| Compound | Symmetry | Case | Theory | Remark | Formation enthalpy [eV] |
|---|---|---|---|---|---|
| TaVN | P3m1 | neutral vanadium vacancy defect, 27-atom supercell, referenced to the pure elements | OFR2 | doubtful: it includes the strain energy of another functional's geometry | 2.63 |
| Y8SiTe3Se3 | R-3m | neutral Si interstitial, 30-atom cell, from the pure elements | r²SCAN+SOC | doubtful: it includes the strain energy of another functional's geometry | -2.77 |
| YBiO₂I₂ | P4mm | neutral iodine antisite on the bismuth site, 24-atom supercell, referenced to the pure elements | rVV10 | - | 3.51 |
| Ge₃SiO₈ | C2 | neutral oxygen self-interstitial, 24-atom supercell, referenced to the pure elements | MACE-MPA-0+D3(BJ) (machine-learned potential) | - | 1.68 |
| Ta₃V₃Rh₂ | R32 | neutral tantalum antisite on the rhodium site, 32-atom supercell, referenced to the pure elements | rev-vdW-DF2 | doubtful: it includes the strain energy of another functional's geometry | 1.62 |
| Y₄CNS₂ | P3̄m1 | neutral carbon vacancy defect, 32-atom supercell, referenced to the pure elements | r²SCAN | - | 2.21 |
| HfPt5Al | P4/mmm | neutral Hf-on-Al antisite, 28-atom cell, from the pure elements | HSE | doubtful: it includes the strain energy of another functional's geometry | 1.22 |
| InAu2Sb | Pm | neutral Au vacancy (next to 2 Au, 4 In and 2 Sb), 32-atom cell, from the pure elements | GGA-PBEsol | - | 0.63 |
| ScAgP₂O₇ | C2 | neutral oxygen vacancy defect (site 3 of 4), 33-atom supercell, referenced to the pure elements | r²SCAN | doubtful: it includes the strain energy of another functional's geometry | 4.76 |
| TiCoPdGa | I4̄m2 | neutral cobalt antisite on the palladium site, 32-atom supercell, referenced to the pure elements | HSE | doubtful: it includes the strain energy of another functional's geometry | 0.94 |
| LuPtSn | P31m | neutral platinum antisite on the tin site, 27-atom supercell, referenced to the pure elements | r²SCAN | - | 0.15 |
| Ga₄AsSb₃ | Cm | neutral gallium vacancy defect (site 4 of 6), 32-atom supercell, referenced to the pure elements | PET-MAD-S 1.6+D3(BJ) (machine-learned potential) | - | 2.37 |